The reaction N-H* + Nb(OEt)5 → N-Nb(OEt)4* + EtOH (first ligand exchange) on β-Si3N4(0001) with 6.0 NH2 and 6.0 NH per nm² (1.50 nm² cell) was studied in HSE06-D3(BJ)//r²SCAN+rVV10 (remark: r2SCAN+rVV10 missed its lab check on barriers), where its activation barrier (from the adsorbed state) equals 0.84 eV, its transition-state energy (relative to the separated reactants) equals -0.53 eV, its reverse barrier (from the adsorbed products) equals 0.20 eV and its overall barrier (largest rise from any state to a later one, desorption included) equals 1.05 eV.
The reaction Ge-Ge + NH3 → Ge-NH2 + H-Ge of one molecule with one Ge-Ge bond in amorphous GeSe (at the bond with the lowest transition state found) was studied in r²SCAN on r²SCAN+rVV10 geometries (remark: barely checked against measurements; a learned potential made the glass; probably about 0.2 eV too low, to judge by coupled cluster on molecules), where its activation barrier (from the molecule's lowest state beside the bond) equals 1.11 eV.
The reaction Ge-H* + TiCl4 → Ge-Cl* + TiHCl3 (ligand's swap with surface hydrogen) on H-passivated Ge(100)-(2×1), each dimer atom bonded to one H (surface supercell of 1.28 nm²) was studied in HSE06-D3(BJ)//r²SCAN+rVV10 with a ωB97M-V cluster correction (remark: not checked against measurements), where its activation barrier (from the adsorbed state) equals 1.15 eV, its transition-state energy (relative to the separated reactants) equals 0.55 eV, its reverse barrier (from the adsorbed products) equals 0.27 eV and its overall barrier (largest rise from any state to a later one, desorption included) equals 1.49 eV.
Within HSE06-D3(BJ)//r²SCAN+rVV10 with a CCSD(T) cluster correction, the etch step (*Si)(*SiF)2SiF + F2(g) → (*Si)(*SiF)SiF2 + *SiF2 (F2 breaking the Si-Si chain bond) on F/Si(110) at a coverage of one F on every top-layer Si atom (in-plane cell area of 1.25 nm²) (remark: r2SCAN+rVV10 missed its lab check on barriers; a lower path may exist; for an etchant aimed at that atom, though a free one may go elsewhere) is found to have an activation barrier (from the adsorbed state) of 0.40 eV, a transition-state energy (relative to the separated reactants) of 0.32 eV and an overall barrier (largest rise from any state to a later one) of 0.40 eV.
The etch step *InCl2 + Cl2(g) → *InCl2-Cl + Cl (on 1 As) (Cl2 splitting its Cl-Cl bond; once the site has reacted with 2 Cl2) on unpassivated InAs(110) surface (cell area 1.57 nm²) was studied in HSE06-D3(BJ)//r²SCAN+rVV10 (remark: not checked against measurements; a higher saddle may lie on the way; a lower path may exist; the saddle covers only a later part of the step; the saddle may be that of another motion), where its activation barrier (from the adsorbed state) equals 0.28 eV and its transition-state energy (relative to the separated reactants) equals -0.19 eV.
Within HSE06-D3(BJ)//r²SCAN+rVV10 with a ωB97M-V cluster correction, the etch step (*O)3SiF + HF(g) + H2O(g) → (*O)2SiF2 + *OH + H2O(g) (HF breaking the Si-O back bond, with H2O as the proton's relay; biaxially strained by -2%) on α-cristobalite SiO2(101) surface with 4.9 single silanols/nm² (in-plane cell area of 1.57 nm²) (remark: r2SCAN+rVV10 missed its lab check on barriers) is found to have an activation barrier (from the adsorbed state) of 1.41 eV, a transition-state energy (relative to the separated reactants) of 0.22 eV and a reverse barrier (from the adsorbed products) of 0.62 eV.
The etch step Cl2(g) → Cl (on 1 In and 1 O) + Cl (on 2 In), with the surface's In-O parted (Cl2 breaking its Cl-Cl bond) on bare (111) surface of cubic bixbyite In2O3 (in-plane cell area of 1.78 nm²) was studied in r²SCAN+rVV10 (remark: not checked against measurements; a barrierless path may exist; a lower path may exist), where its activation barrier (from the adsorbed state) equals 0.07 eV, its transition-state energy (relative to the separated reactants) equals -0.60 eV, its reverse barrier equals 0.88 eV and its overall barrier (largest rise from any state to a later one) equals 0.07 eV.
The reaction I* + H* → HI(g) (recombinative desorption) at two top atoms that face each other across a trough (Si-I and Ge-H) on otherwise H-terminated Si(110) (surface supercell of 1.25 nm²) was studied in HSE06-D3(BJ)//r²SCAN+rVV10 (remark: r2SCAN+rVV10 missed its lab check on barriers; no saddle was found), where its activation barrier equals 3.06 eV.